## wurtzite AlAs, temperature: 300, bands: hse06, carriers: holes, doping: 19
AMSET (r2SCAN's bands fitted to HSE06's, with spin-orbit coupling) results
thermoelectric power from AMSET for 10¹⁹ holes/cm³ at 300 K: 261 uV/K
AMSET power factor S²σ at optimal hole doping at 300 K: 19.2 μW/(cm K²)
AMSET best-axis power factor S²σ at optimal hole doping at 300 K: 19.7 μW/(cm K²)
best-to-worst-axis S²σ ratio at 300 K from AMSET, at the hole concentration that maximises the best-axis S²σ: 1.1
figure of merit zT at 300 K and optimal hole doping, using an assumed value of κl: 0.33